Computed values

formula  space group  system  measured  functional  remark  result
orthorhombic Rb2Pt3Se4  No. 69  -  -  DFT-PBEsol  -  B0 22 GPa
tetragonal Rh2PdZn3  No. 123  -  -  SOGGA  -  density of states within about 0.2 eV of the Fermi energy 0.440 states/eV per atom
tetragonal Nb2In5  No. 127  (100) surface plane, 10.0 Å film  -  DFT-PBEsol  -  workfunction 4.2 eV
Sr2CoPtO6  -  (100) thin film, about 8 Å thick, with S for the outermost O  -  DFT-HSE06  -  maximum atom-resolved spin moment 2.761 μB
triclinic SrV4O10  No. 2  Ni replacing vanadium (Ni_V) (site 3 of 4), 1 in 8  -  DFT-r2SCAN  -  lattice parameter a 6.107 Å; lattice parameter b 7.303 Å; c 9.005 Å; average distance from the dopant site to its 5 nearest neighbors 1.946 Å; volume change per atom 0.124 %
tetragonal Ta3Mo5  No. 107  neutral vacancy on the Ta sublattice (VTa) (next to 8 Mo and 6 Ta), 32-atom cell, Mo-rich  -  DFT-PBEsol  -  defect formation energy 4.1 eV
Na3CoO2  P42/mnm  (100) surface, 13.9 Å film  -  HISS  -  IP 3.7 eV
rhombohedral ZrTeHI  No. 160  -  -  rVV10  -  E_f -0.9 eV per atom
orthorhombic GaAl3Sb4  No. 25  neutral vacancy on the Al sublattice (VAl) (site 1 of 2), 32-atom cell  -  r2SCAN+D3(BJ)  doubtful: the moment doesn't fit the electron count, so bands are partly filled on this k-mesh  total magnetization of the cell 1.889 μB; maximum atom-resolved spin moment 0.186 μB
triclinic Cu2C3S3  No. 2  Si replacing C (SiC) (site 3 of 3), 16.7% Si  -  revTPSS  -  density of states within about 0.4 eV of the Fermi energy 0.251 states/eV per atom
rhombohedral SrCaSSe  No. 160  neutral vacancy on the Ca sublattice (VCa), 28-atom cell  -  r2SCAN+D4  doubtful: the moment doesn't fit the electron count, so bands are partly filled on this k-mesh  total magnetization of the cell 1.804 μB; maximum atom-resolved spin moment 0.318 μB
orthorhombic InGa3As3Sb  No. 38  neutral vacancy on the Ga sublattice (VGa) (next to 2 As and 2 Sb), 32-atom cell, from the pure elements  -  r2SCAN+SOC  doubtful: it includes the strain energy of another functional's geometry  defect formation energy 2.7 eV
orthorhombic BaIr2In5  No. 71  (100) surface plane, 4.3 Å film  -  DFT-HSE06  doubtful: it includes the strain energy of another functional's geometry  surface energy γ 0.8 J/m2
SrZrF6  Fm-3m  -  -  DFT-HSE06  -  theoretical E_gap 9.3 eV
monoclinic ScGa3Al3N7  No. 8  C replacing N (CN) (site 3 of 7), 1 in 21  -  DFT-HSE06  -  theoretical largest energy gap near the Fermi level 2.078 eV; theoretical HOMO-LUMO gap 1.553 eV; total magnetization of the cell 1 μB; maximum atom-resolved spin moment 0.459 μB
VNbMo2O10  P4mm  -  -  HISS  -  maximum atom-resolved spin moment 0.766 μB
orthorhombic IrPdGe2  No. 31  (100) surface plane, 10.9 Å film  -  vdW-DF3-opt2  doubtful: it includes the strain energy of another functional's geometry  surface energy γ 1.7 J/m2
hexagonal KYO2  No. 194  (11-20) surface plane, 8.6 Å film  -  DFT-HSE06  -  theoretical E_gap 3.0 eV
hexagonal Mn2Ge  No. 194  (10-10) surface plane, 3.6 Å film  -  DFT-PBEsol  -  ⟨dNN⟩ 2.460 Å; separation of the film's two opposite outermost atomic planes 2.476 Å; shortest interatomic distance 2.446 Å
monoclinic BaInGa2Ge  No. 5  (100) surface plane, 9.7 Å film  -  DFT-HSE06  doubtful: it includes the strain energy of another functional's geometry  surface energy γ 0.5 J/m2
orthorhombic antiperovskite Sr3SiO  -  (100) surface plane, 14.1 Å film  -  BEEF-vdW  -  E_vac − E_CBM 2.1 eV
Zn2SiO4-V  Imma  Ga substituting for Zn (site 2 of 3), 1 in 8  undoped Zn2SiO4 (willemite, R-3): band gap = 5.4 eV  DFT-PBEsol  -  theoretical largest energy gap near the Fermi level 1.933 eV; theoretical HOMO-LUMO gap 0.000 eV
tetragonal Ta4Ru  No. 87  -  -  r2SCAN+D3(BJ)-ATM  -  density of states within about 0.2 eV of the Fermi energy 0.587 states/eV per atom
monoclinic ZnSb2  No. 14  (100) surface plane, 9.8 Å film  -  PET-OMat-S (machine-learned potential)  -  surface energy γ 0.2 J/m2